DFT results

Task: estimate the PET-OMat-S (machine-learned potential) result for V2Mn (space group I4/mmm).
Answer: bulk modulus B 213 GPa

Q: What does rVV10 give for GeAs2S4 (space group R-3m)?
A: The bulk modulus B is 45 GPa.

Q: What does PET-MAD-S 1.6 (machine-learned potential) give for In₆AlAs₆Bi (space group R3m, No. 160)?
A: The bulk modulus B is 53 GPa.

Q: What does MACE-MPA-0+D3(BJ) (machine-learned potential) give for RbBa₂SbO (space group P4/mmm, No. 123)?
A: The bulk modulus B is 40 GPa.

Q: What does PET-OMat-S (machine-learned potential) give for Hf₂WPd (space group P4/mmm, No. 123)?
A: The bulk modulus B is 155 GPa.

Task: estimate the PET-OMat-S+D3(BJ) (machine-learned potential) result for ordered Mg₀.₄Zn₀.₆O (space group I-4m2, No. 119).
Answer: bulk modulus B 129 GPa

Q: What does PET-OMAD-S (machine-learned potential) give for TiAgZnGa (space group P4mm, No. 99)?
A: The bulk modulus B is 107 GPa.

Task: estimate the PBEsol result for YAgCuIn (space group F-43m, No. 216).
Answer: bulk modulus B 94 GPa

Q: What does PBEsol give for HfV₂N (space group P4/nmm, No. 129)?
A: The bulk modulus B is 228 GPa.

Task: estimate the PBEsol result for Ir2CoCuAl4 (space group C222).
Answer: bulk modulus B 192 GPa

Task: estimate the PBEsol result for cubic BaNbO₃ (pressurized to 15 GPa).
Answer: bulk modulus B 253 GPa

Task: estimate the SevenNet-l3i5 (machine-learned potential) result for Ba2Mg2TeSe3 (space group Pm).
Answer: bulk modulus B 32 GPa

Q: What does Stillinger-Weber (force field) give for CdHg₅S₂Te₄ (space group P3m1, No. 156)?
A: The bulk modulus B is 49 GPa.

Q: What does PBEsol give for A15 Nb₃Bi?
A: The bulk modulus B is 175 GPa.

Q: What does MACE-MPA-0 (machine-learned potential) give for ordered Mg₀.₂Zn₀.₈O (space group C2/m, No. 12)?
A: The bulk modulus B is 174 GPa.

Task: estimate the MACE-MPA-0 (machine-learned potential) result for Li2InGaTe4 (space group I-42m).
Answer: bulk modulus B 27 GPa

Q: What does PET-OMAD-S (machine-learned potential) give for YLuOs₄Si₄ (space group Cmmm, No. 65)?
A: The bulk modulus B is 165 GPa.

Task: estimate the HSE06 result for Pt₆AgSb (space group Fm-3m, No. 225).
Answer: bulk modulus B 223 GPa

Task: estimate the PET-OMAD-S (machine-learned potential) result for W₂RuPt (space group Cmmm, No. 65).
Answer: bulk modulus B 308 GPa

Task: estimate the PET-OMAD-S (machine-learned potential) result for TiNbCu₂ (space group P4/mmm, No. 123).
Answer: bulk modulus B 148 GPa

Q: What does SevenNet-0 (machine-learned potential) give for K₂Rb₂SeSO₆ (space group P3m1, No. 156)?
A: The bulk modulus B is 22 GPa.

Q: What does MACE-MPA-0+D3(BJ) (machine-learned potential) give for SrS₂O₆ (space group R3, No. 146)?
A: The bulk modulus B is 18 GPa.

Q: What does MACE-MPA-0 (machine-learned potential) give for ScAgO (space group P4/nmm, No. 129)?
A: The bulk modulus B is 53 GPa.

Task: estimate the HSE06 result for PtNiCuAl₃ (space group P3m1, No. 156).
Answer: bulk modulus B 164 GPa

Q: What does PET-MAD-S 1.6 (machine-learned potential) give for In6As2PSb3 (space group C2/m)?
A: The bulk modulus B is 58 GPa.

Task: estimate the PBEsol result for La₅YIn₂N₂ (space group I4/mmm, No. 139).
Answer: bulk modulus B 74 GPa

Q: What does PET-OMat-S (machine-learned potential) give for Mg₂CdP₂ (space group P3m1, No. 156)?
A: The bulk modulus B is 63 GPa.

Q: What does PBEsol give for Ca2Na2SeTeF2 (space group P4mm)?
A: The bulk modulus B is 45 GPa.

Task: estimate the PBEsol result for VW₂CN₂ (space group C2, No. 5).
Answer: bulk modulus B 394 GPa

Task: estimate the PBEsol result for CsCl-type RhMg.
Answer: bulk modulus B 130 GPa

Task: estimate the PET-OMat-S+D3(BJ) (machine-learned potential) result for CaAl₂Se₄ (space group I422, No. 97).
Answer: bulk modulus B 38 GPa

Q: What does MACE-MPA-0 (machine-learned potential) give for Sr2IrRuFe2Ge4 (space group C222)?
A: The bulk modulus B is 71 GPa.